Zr6NiCl15 [Im-3m]
functional: r2SCAN
elastic constant (C11): 73.7 GPa
elastic constant (C12): 12.4 GPa
elastic constant (C44): 16.0 GPa

IrScBa2O6 [Fm-3m]
functional: HSE06
theoretical band gap: 0.65 eV

Na3SrNp2S6 [C2/m]
functional: r2SCAN
magnetisation: 0.28 T
spin polarisation at Fermi level: 100 %

YSc3Au2 [Pmc21]
functional: r2SCAN
interband ε2 (0.5 eV): 38
interband ε2 (0.75 eV): 26
interband ε2 (1 eV): 26
interband ε2 (1.25 eV): 25
interband ε2 (1.5 eV): 24
interband ε2 (2 eV): 15